Simulation summary

With PBE+D3(BJ), we obtain for ZrSnSe4 [C2/m, no. 12] an atomic volume of 25.1 Å3/atom.
With MACE-MPA-0 (machine-learned potential), we obtain for Co2Ni2GeSi3 [Pm, no. 6] (uniaxial strain ∥ [001]: +2%) an atomic volume of 12.3 Å3/atom.